Computed values

[r2SCAN meta-GGA] Mg2Si2P3Sb in C2, on the lattice of Mg2Si2P3As: average nearest-neighbor distance = 2.321 Å, ⟨dNN⟩ (Sb site, 4-fold coordination) = 2.608 Å
[r2SCAN meta-GGA] V5W3 in Cmmm, on the lattice of Ta5W3: average nearest-neighbor distance = 2.805 Å, average distance from the V site to its first coordination shell = 2.912 Å
[GGA-PBEsol] NbVN2 in Imm2, +2.4% uniaxial strain along [001], other dimensions held: average nearest-neighbor distance = 2.127 Å, minimum first-shell coordination distance d_min of Nb = 2.144 Å, longest Nb–X distance (X = first-shell neighbor) = 2.166 Å
[r2SCAN meta-GGA] AgAlS2 (silver aluminum sulfide) in P-4m2, on the lattice of AgAlSe2: average nearest-neighbor distance = 2.447 Å, ⟨dNN⟩ (S site, 4-fold coordination) = 2.536 Å
[r2SCAN meta-GGA] RbIO3 (rubidium iodate) in R3m, on the lattice of CsIO3: average nearest-neighbor distance = 2.086 Å, ⟨dNN⟩ (Rb site, 12-fold coordination) = 3.356 Å
[r2SCAN meta-GGA] Al4PAs2Sb in P-42m, +2.4% uniaxial strain along [110], other dimensions held: average nearest-neighbor distance = 2.470 Å, minimum first-shell coordination distance d_min of Al = 2.428 Å, longest Al–X distance (X = first-shell neighbor) = 2.625 Å
[r2SCAN meta-GGA] PbGeO4 in I41md, on the lattice of SnGeO4: average nearest-neighbor distance = 1.871 Å, ⟨dNN⟩ (Pb site, 6-fold coordination) = 2.079 Å
[HSE06 hybrid DFT] Mg3Mn3Se4Te2 in P3m1, +3% biaxial strain in the (0001) plane, other dimensions held (remark: not the ground state): average nearest-neighbor distance = 2.641 Å, minimum first-shell coordination distance d_min of Se = 2.589 Å, longest Se–X distance (X = first-shell neighbor) = 2.679 Å
[r2SCAN meta-GGA] SnPd2Ca in R-3m, +4.5% uniaxial strain along [1-100], other dimensions held: average nearest-neighbor distance = 2.764 Å, minimum first-shell coordination distance d_min of Sn = 2.735 Å, longest Sn–X distance (X = first-shell neighbor) = 2.820 Å
[r2SCAN meta-GGA] AsTe2 in C2/m, +4.5% shear strain between [001] and [010]: average nearest-neighbor distance = 2.678 Å, minimum first-shell coordination distance d_min of Te = 2.611 Å, longest Te–X distance (X = first-shell neighbor) = 3.254 Å
[r2SCAN meta-GGA] Pt3Ti2ZrSi3 in P3m1, +2% biaxial strain in the (0001) plane, other dimensions held: average nearest-neighbor distance = 2.555 Å, minimum first-shell coordination distance d_min of Zr = 2.651 Å, longest Zr–X distance (X = first-shell neighbor) = 2.687 Å
[r2SCAN meta-GGA] InHg2CuSe4 in I-42m, on the lattice of CuHg2GaSe4: average nearest-neighbor distance = 2.460 Å, ⟨dNN⟩ (In site, 4-fold coordination) = 2.585 Å
[r2SCAN meta-GGA] In2O3 (indium oxide) in R-3, +2.25% shear strain between [11-20] and [1-100]: average nearest-neighbor distance = 2.117 Å, minimum first-shell coordination distance d_min of In = 2.096 Å, longest In–X distance (X = first-shell neighbor) = 2.350 Å
[r2SCAN meta-GGA] V3ZrB4 in Pmm2, on the lattice of ZrTa3B4: average nearest-neighbor distance = 2.115 Å, average distance from the V site to its first coordination shell = 2.372 Å
[rVV10] GeSbS3 in R-3, on the lattice of GeSbSe3: average nearest-neighbor distance = 2.386 Å, average distance from the S site to its first coordination shell = 2.312 Å
[r2SCAN meta-GGA] BAs (boron arsenide) in R-3m, on the lattice of BP: average nearest-neighbor distance = 1.816 Å, ⟨dNN⟩ (As site, 4-fold coordination) = 2.042 Å
[r2SCAN meta-GGA] rutile MoO2 in P42/mnm, +2.4% shear strain between [110] and [001]: average nearest-neighbor distance = 1.998 Å, minimum first-shell coordination distance d_min of O = 1.998 Å, longest O–X distance (X = first-shell neighbor) = 2.055 Å
[r2SCAN meta-GGA] GaIn2Te2Se in P-3m1, +3% biaxial strain in the (11-20) plane, other dimensions held: average nearest-neighbor distance = 3.024 Å, minimum first-shell coordination distance d_min of In = 2.997 Å, longest In–X distance (X = first-shell neighbor) = 3.092 Å
[HSE06 hybrid DFT] GaIn3YN5 in R3m, on the lattice of ScIn3GaN5: average nearest-neighbor distance = 2.071 Å, ⟨dNN⟩ (Y site, 4-fold coordination) = 2.174 Å
[r2SCAN meta-GGA] ZnTe (zinc telluride), +2.4% uniaxial strain along [110], other dimensions held: average nearest-neighbor distance = 2.660 Å, minimum first-shell coordination distance d_min of Te = 2.660 Å, longest Te–X distance (X = first-shell neighbor) = 2.677 Å
[r2SCAN meta-GGA] SnCuYSe2S in Cc, +2.4% biaxial strain in the (100) plane, other dimensions held: average nearest-neighbor distance = 2.497 Å, minimum first-shell coordination distance d_min of Cu = 2.318 Å, longest Cu–X distance (X = first-shell neighbor) = 2.603 Å
[r2SCAN meta-GGA] cubic potassium tantalate, +1.5% uniaxial strain along [110], other dimensions held: average nearest-neighbor distance = 2.170 Å, minimum first-shell coordination distance d_min of O = 1.998 Å, longest O–X distance (X = first-shell neighbor) = 2.013 Å
[r2SCAN meta-GGA] Ni2SrSi2N in I4/mmm, +3% uniaxial strain along [100], other dimensions held: average nearest-neighbor distance = 2.086 Å, minimum first-shell coordination distance d_min of N = 1.734 Å, longest N–X distance (X = first-shell neighbor) = 1.734 Å
[HSE06 hybrid DFT] Cd3Mg2Se5 in R-3m, +1.8% shear strain between [1-100] and [11-20]: average nearest-neighbor distance = 2.772 Å, minimum first-shell coordination distance d_min of Se = 2.742 Å, longest Se–X distance (X = first-shell neighbor) = 2.849 Å